At the r²SCAN-D4//ωB97X-D3(BJ) level, the dissociative attachment process e + MoCl₃Br₂ → Br + MoCl₃Br⁻ in the gas phase (remark: not checked against measurements) shows a thermochemical threshold at 0 K of -1.07 eV.

At the DFT-r2SCAN level, Ti_Cu in cuprite Cu₂O (remark: this charge state isn't settled) shows a dNN(Ti–O) at q = +1 of 1.87 Å and a displacement of Ti from the lattice site in charge state +1 of 1.09 Å.

At the r²SCAN + T-matrix and Boltzmann transport level, Al_Si in beta-Si₃N₄ (space group P6₃/m) (1E20 defects/cc, defect charge -1, free-carrier scattering off) (remark: this method missed its lab check on dopants that give free carriers; the defect's scattering is probably a little low; this method makes the pure crystal's conductivity far too high) shows a mode-averaged phonon-defect scattering rate at 2 THz with only the interatomic force constants (IFCs) perturbed of 0.098 ns⁻¹, a mode-averaged phonon-defect scattering rate at 3 THz with only the interatomic force constants (IFCs) perturbed of 1.3 ns⁻¹, a mode-averaged phonon-defect scattering rate at 4 THz with only the interatomic force constants (IFCs) perturbed of 2.0 ns⁻¹, a mode-averaged phonon-defect scattering rate at 6 THz with only the interatomic force constants (IFCs) perturbed of 15 ns⁻¹, a mode-averaged phonon-defect scattering rate at 8 THz with only the interatomic force constants (IFCs) perturbed of 49 ns⁻¹ and a mode-averaged phonon-defect scattering rate at 12 THz with only the interatomic force constants (IFCs) perturbed of 57 ns⁻¹.

According to PBE0-D3(BJ)//ωB97X-D3(BJ), dissociative electron ionisation of an isolated TeOBr molecule giving neutral TeO, Br⁺ and 2 outgoing electrons (remark: not checked against measurements) has a thermochemical threshold at 0 K of 13.89 eV.

According to harmonic transition-state theory on optB88-vdW//rev-vdW-DF2, the decomposition of surface-bound CH₃CH₂CHC to surface-bound CH₃CHCHC and hydrogen adatom on Ir(111) (remark: the same calculation in rev-vdW-DF2 missed its lab check on barriers) has a base-10 logarithm of the forward reaction rate constant in s⁻¹ at 200 °C of 5.0, a base-10 logarithm of the forward reaction rate constant in s⁻¹ at 300 °C of 6.4, a base-10 logarithm of the forward reaction rate constant in s⁻¹ at 400 °C of 7.4 and a log₁₀(k_−1/s⁻¹), reverse step, per site with θ = 1 for each reacting adsorbate, T = 300 °C of 6.4.

According to ωB97M-V//ωB97X-D3(BJ), the ionizing collision of an electron with a free AgBr molecule yielding Ag + Br⁺ + 2e (remark: not checked against measurements; includes a large, rough spin-orbit shift) has a thermochemical threshold at 0 K of 14.57 eV.

According to RPBE//r²SCAN+rVV10, the reaction EtOH → C2H5O* + H* (by C-H scission; EtOH = ethanol) on clean Pt(111) surface (cell footprint 1.07 nm²) (remark: not checked against measurements; its electronic state is in doubt) has a reaction energy from the separated reactants to the adsorbed products, with the surface annealed of 0.01 eV.

At the DFT-HSE06 level, Ni on Si's site in zinc-blende GeSi (space group F-43m) (remark: this method missed its lab check on levels) shows a zero-phonon energy for electron capture at a centre of charge 0 of 0.70 eV.

At the rev-vdW-DF2 level, the Si-terminated CoSi₂(111) surface with one Si atom at 6.1 Å depth replaced by Br shows a perpendicular height of bromine measured from the outermost atoms of the clean surface of -5.93 Å, an off-site displacement of Br of 0.16 Å, a nearest-neighbor Br–Co distance of 2.36 Å, a nearest-neighbor Br–Si distance of 2.78 Å, a Bader charge of the bromine atom of -0.31 e and a maximal displacement magnitude among host atoms of 0.21 Å.

According to rev-vdW-DF2, SiHN(CH₃)₂* → N(CH₃)₂* + SiH* on W(110) (remark: this method missed its lab check) has an activation barrier relative to the adsorbed reactant of 0.32 eV.

According to scalar-relativistic r²SCAN, the V + Fe system (two neutral atoms in free space) (lowest electronic state identified) has a ΔE from the lowest to the next-lowest electronic configuration found at R = 0.2 Å of 0.75 eV, a ΔE from the lowest to the next-lowest electronic configuration found at R = 0.4 Å of 0.04 eV, a ΔE from the lowest to the next-lowest electronic configuration found at R = 0.45 Å of 0.32 eV, a ΔE from the lowest to the next-lowest electronic configuration found at R = 0.5 Å of 0.81 eV, a ΔE from the lowest to the next-lowest electronic configuration found at R = 0.6 Å of 0.96 eV and a ΔE from the lowest to the next-lowest electronic configuration found at R = 0.7 Å of 0.54 eV.

At the r²SCAN+rVV10 level, the reaction Ga* + 3 F* + 3 H2(g) → Ga vacancy + GaH3(g) + 3 HF(g) at a top Ga atom (originally bonded to 3 F and 2 O) on fluorinated β-Ga2O3(010), with 11.6 F per nm² (1.37 nm² cell) (remark: this method missed its lab check on which materials etch; the surface is metastable, as it has a lower form) shows a ΔE_overall per atom removed of 6.92 eV.

At the r²SCAN+rVV10 level, the reaction Si-C + NH3 → Si-NH2 + H-C of one molecule with one Si-C bond in amorphous organosilicate dielectric (SiCOH) with a CH₂ bridge fraction of 0.25 (model composition Si₃₂C₁₆O₄₈H₃₂) (product of attack on Si (linked to 2 O, 2 C) with C leaving (linked to 2 H, 2 Si, at 110°/110°/111° to the bond), for one representative linkage of 1.85 Å) (remark: the glass is a bond-switching model) shows a net Bader charge of the silicon atom under attack of 3.11 e, a Bader charge q(C) of the leaving atom of -0.76 e, a net Bader charge on the reacting molecule's N of -1.60 e and an AIM charge on the hydrogen atom being transferred of 0.07 e.

According to DD-r²SCAN + one-dimensional multiphonon theory with HSE06 coupling, Ga on Hf's site in HfZrO4 (space group Pc) (net spin 1 μB at charge 0 and 0 μB at charge -1) (remark: the same atoms are lower as another defect; the host also self-traps holes; from an extrapolated curve; near or past the s-wave limit, so it only shows fast capture; such values missed their lab check badly, and real capture can be far faster) has a hole capture cross section by direct multiphonon emission at 300 K for the defect in charge state -1 of 3.5e-13 cm².

According to HISS, oxygen vacancy near the a-HfO₂/a-In₃GaZn₂O₈ interface (0.1 Å into the amorphous HfO2 from interface 1, total charge +2, reaction: H in the O vacancy + H on a nearby anion → the vacancy + H2) (remark: one path at one site in one model; not checked against measurements) has a forward reaction barrier of 0.61 eV.

According to r²SCAN+rVV10, Ta in place of Hf paired with N in place of O at the 180° domain wall on (010) in polar orthorhombic (Pca21) Hf0.5Zr0.5O2 (unchanged tetragonal pattern, no offset of the polar layers, alternating (001) cation layers, defect complex of charge 0 at (0, 0, 0) and (0.25, -0.25, 0.25) in the nonpolar parent's unit cell, 3-coordinated O site, one complex per 53 Å² of domain wall) (remark: not checked against measurements; the wall slides freely from some places) has an energy of attraction between the defect and the domain wall (negative if they repel) of 0.138 eV.

At the r²SCAN+rVV10 level, InMe3 adsorbed on bare anatase TiO2(101) (undissociated, 0.86 molecules/nm²) shows a surface preparation energy (distortion to the adsorption geometry) of 0.19 eV, an adsorbate distortion energy of 0.17 eV, an interaction energy of the deformed adsorbate and surface of -1.56 eV and an Ec^nl contribution to E_ads of -0.44 eV.

At the ωB97M-V//ωB97X-D3(BJ) level, gaseous SCl3 (name: sulfur trichloride) shows a chlorine 3p content of the orbital vacated by vertical electron removal of 56 %, a sulfur 3p content of the orbital vacated by vertical electron removal of 36 %, a sulfur 3s content of the orbital vacated by vertical electron removal of 5 % and a root-mean-square (RMS) radius of the orbital from which the electron is removed in vertical ionization of 2.0 Å.

At the DD-RSH-CAM level, In_Al in α-Al₂O₃ (remark: this charge state isn't settled) shows a dNN(In–O) at q = +2 of 1.92 Å, a displacement of In from the lattice site in charge state +2 of 0.33 Å, a dNN(In–O) at q = +1 of 2.00 Å, a displacement of In from the lattice site in charge state +1 of 0.16 Å, a dNN(In–O) at q = 0 of 2.01 Å and a displacement of In from the lattice site in charge state 0 of 0.14 Å.

According to transition-state theory on r²SCAN+rVV10, one Kr atom in amorphous carbon-doped silicon oxide (SiCOH) with a methyl/Si molar ratio of one third (represented by Si₃₀C₁₀O₅₅H₃₀) (remark: not checked against measurements; the glass is a bond-switching model; uncertain by an order of magnitude or more; a real film may be far more permeable) has a dilute-gas permeability at 25 °C (log10 of the value in mol/(m s Pa), median of 5 cells) of -24.8, a dilute-gas permeability at 200 °C (log10 of the value in mol/(m s Pa), median of 5 cells) of -20.7 and a dilute-gas permeability at 400 °C (log10 of the value in mol/(m s Pa), median of 5 cells) of -18.7.

According to DFT-PBEsol, Gd-doped polar orthorhombic Hf₀.₅Zr₀.₅O₂ (Pca2₁) with Gd on 6.25% of cation sites and charge-compensating vacancies on 1.56% of O sites (ε = -2% (biaxial), (001) film, Hf₁₅Zr₁₅Gd₂O₆₃ SQS supercell, uniform P reversal, spacer and polar layers trading places) (remark: not checked against measurements) has an energy barrier to polarisation reversal, ΔEb of 48.6 meV per formula unit, an energy of the switched state referenced to the as-built state, dopants staying on the same sites of 25.0 meV per formula unit and a Ps along c (ΔP/2) of 54.4 μC cm⁻².

According to optB88-vdW//rev-vdW-DF2, Cp adsorbed on Al/Sc-terminated Al3Sc(111) (remark: the same calculation in rev-vdW-DF2 missed its lab check) has a ΔEf [CH₄(g)/H₂(g) reference] of 4.32 eV.

According to rev-vdW-DF2, CH₃C(C)CH₃ adsorbed on the Al/Ni termination of NiAl(110) (remark: this method missed its lab check) has a ΔEf [CH₄(g)/H₂(g) reference] of 3.58 eV.

According to r²SCAN+rVV10, a gain peak (mostly the antisymmetric Si-O stretch of O bonded to two Si) in the infrared difference spectrum (after less before, reacting groups only, field normal to the surface, 20 cm-1 line width) of the step O-SiH2I* + H2O → O-SiH2(OH)* + HI (earlier: SiH2I2 binds at O-H and loses I as HI) on (101)-oriented alpha-cristobalite SiO₂ with 4.9 Q3 Si-OH surface sites per nm² (cell covering 1.6 square nanometres) (remark: not checked against measurements; the product may have lower forms) has an integrated absorption intensity A gained per cell, as for one IR line of equal height of 200 km/mol.

According to RPBE//rev-vdW-DF2, the surface reaction Al(CH₃)₃(ads) → Al(CH₃)₂(ads) + CH₃(ads) on Ru(0001) at an initial CH₃ coverage of 5.9 nm⁻² (1.02 nm² of surface per periodic cell) (remark: the layer rearranges into a higher form than its reference, and a lower one may exist; the reactant is unbound in this method, so this means little) has an activation barrier relative to the adsorbed reactant of 0.35 eV.

At the B2GP-PLYP-D3(BJ)//ωB97X-D3(BJ) level, the gas-phase dissociative ionization e⁻ + AsCl2(NCO) → AsCl2 + NCO⁺ + 2 e⁻ (remark: not checked against measurements) shows a thermochemical threshold at 0 K of 15.06 eV.

According to r²SCAN+rVV10, HfO₂:(Ga,Ta) in the polar Pca2₁ phase, on 12.5% and 12.5% of cation sites respectively (fully relaxed, single Hf₂₄Ga₄Ta₄O₆₄ SQS) has a volume per cation site of 32.62 Å³ and an average anion off-centring along the polar direction, relative to the fluorite sites of 0.237 Å.

At the HISS level, V_O in amorphous In-Ga-Zn-O (In:Ga:Zn = 2:1:3 at. ratio) (N = 162 atoms, sample 7) (remark: a learned potential made the glass; not checked against measurements) shows a CTL (+2/0) depth from the CBM, most stable site at each charge of 0.03 eV.

At the a collision-limit estimate on PBE0-D3(BJ) level, the gas-phase reaction ZrF4(NH3) → ZrF4 + NH3 (remark: not checked against measurements) shows a log10 of an upper bound on the high-pressure rate constant in s⁻¹ at 200 °C of 6.8, a log10 of an upper bound on the high-pressure rate constant in s⁻¹ at 300 °C of 8.5 and a log10 of an upper bound on the high-pressure rate constant in s⁻¹ at 400 °C of 9.7.

According to DD-PBE0 on r²SCAN geometries, an extra La atom in organosilicate glass (SiCOH) with two methyl groups to three Si (charge +2, Fermi level at mid-gap, mean over cells' lowest sites) (remark: not checked against measurements; the glass is a bond-switching model) has a solution energy (atomic La reference) of -4.34 eV.

At the RPBE//rev-vdW-DF2 level, AlH₃(N(CH₃)₃)* → AlH₂(N(CH₃)₃)* + H* on Al-terminated Al₃Ta(110) (remark: this method puts whole depositions too far uphill) shows an energy of reaction with all species adsorbed separately of 0.30 eV.

At the DFT-HSE06 level, near-interfacial nitrogen vacancy in the Al₂O₃/Al₀.₂₅Ga₀.₇₅N(0001) system (Al₂O₃/Al₀.₂₅Ga₀.₇₅N(0001) (Ga face) interface 1, site in the Al₀.₂₅Ga₀.₇₅N 1.5 Å from the interface, 1 Al + 3 Ga neighbours) (remark: one site in one model; one charge is only metastable; this method missed its lab check; includes rebonding) shows an ε_vert(-3→-2) − E_VBM(Al₀.₂₅Ga₀.₇₅N) of 3.52 eV, a reorganisation energy released in charge state -2 after vertical charge transition from -3 of 0.77 eV and a configuration coordinate displacement ΔQ for the -2/-3 transition of 4.5 amu^½ Å.